Simulation summary

gaseous ZrF2(OH), name: difluoro(hydroxo)zirconium by binary-encounter-Bethe (BEB) theory on Hartree-Fock orbitals with an ωB97M-V threshold (remark: not checked against measurements; Hartree-Fock's electronic state may differ from DFT's) => σ_max (total electron-impact ionization) 7.54 Å², position of the maximum in the electron ionisation cross-section 100 eV
gaseous BMeBr2, name: dibromo(methyl)borane by binary-encounter-Bethe (BEB) theory on Hartree-Fock orbitals with an ωB97M-V threshold (remark: not checked against measurements) => σ_max (total electron-impact ionization) 12.2 Å², position of the maximum in the electron ionisation cross-section 66 eV
gaseous TaH2F3, name: trifluorodihydridotantalum by binary-encounter-Bethe (BEB) theory on Hartree-Fock orbitals with an ωB97M-V threshold (remark: not checked against measurements; Hartree-Fock's electronic state may differ from DFT's) => σ_max (total electron-impact ionization) 7.07 Å², position of the maximum in the electron ionisation cross-section 106 eV
gaseous AlHEt, name: ethylhydridoaluminium by binary-encounter-Bethe (BEB) theory on Hartree-Fock orbitals with an ωB97M-V threshold (remark: not checked against measurements) => σ_max (total electron-impact ionization) 9.78 Å², position of the maximum in the electron ionisation cross-section 62 eV
gaseous MoCl4Br, name: bromotetrachloromolybdenum by binary-encounter-Bethe (BEB) theory on Hartree-Fock orbitals with an ωB97M-V threshold (remark: not checked against measurements; its ionization threshold is unsure; Hartree-Fock's electronic state may differ from DFT's) => σ_max (total electron-impact ionization) 19.2 Å², position of the maximum in the electron ionisation cross-section 72 eV
gaseous Mn(CO)2, name: dicarbonylmanganese by binary-encounter-Bethe (BEB) theory on Hartree-Fock orbitals with an ωB97M-V threshold (remark: not checked against measurements; Hartree-Fock's electronic state may differ from DFT's) => σ_max (total electron-impact ionization) 9.08 Å², position of the maximum in the electron ionisation cross-section 88 eV
gaseous HfF4(PMe3), name: tetrafluoro(trimethylphosphine)hafnium by binary-encounter-Bethe (BEB) theory on Hartree-Fock orbitals with an ωB97M-V threshold (remark: not checked against measurements; Hartree-Fock's electronic state may differ from DFT's) => σ_max (total electron-impact ionization) 17.5 Å², position of the maximum in the electron ionisation cross-section 93 eV
gaseous MoCp(CO)3, name: tricarbonyl(cyclopentadienyl)molybdenum by binary-encounter-Bethe (BEB) theory on Hartree-Fock orbitals with an ωB97M-V threshold (remark: not checked against measurements; its ionization threshold is unsure; Hartree-Fock's electronic state may differ from DFT's) => σ_max (total electron-impact ionization) 22.8 Å², position of the maximum in the electron ionisation cross-section 82 eV
gaseous InMe, name: methylindium by binary-encounter-Bethe (BEB) theory on Hartree-Fock orbitals with an ωB97M-V threshold (remark: not checked against measurements) => σ_max (total electron-impact ionization) 7.89 Å², position of the maximum in the electron ionisation cross-section 66 eV
gaseous Hf(MeCp)(NMe2)2, name: bis(dimethylamido)(methylcyclopentadienyl)hafnium by binary-encounter-Bethe (BEB) theory on Hartree-Fock orbitals with an ωB97M-V threshold (remark: not checked against measurements; Hartree-Fock's electronic state may differ from DFT's) => σ_max (total electron-impact ionization) 33.9 Å², position of the maximum in the electron ionisation cross-section 72 eV
gaseous Te(OH), name: hydroxotellurium by binary-encounter-Bethe (BEB) theory on Hartree-Fock orbitals with an ωB97M-V threshold (remark: not checked against measurements) => σ_max (total electron-impact ionization) 6.72 Å², position of the maximum in the electron ionisation cross-section 62 eV
gaseous Ir(acac)(C2H4), name: (acetylacetonato)(ethylene)iridium by binary-encounter-Bethe (BEB) theory on Hartree-Fock orbitals with an ωB97M-V threshold (remark: not checked against measurements; Hartree-Fock's electronic state may differ from DFT's) => σ_max (total electron-impact ionization) 26.2 Å², position of the maximum in the electron ionisation cross-section 78 eV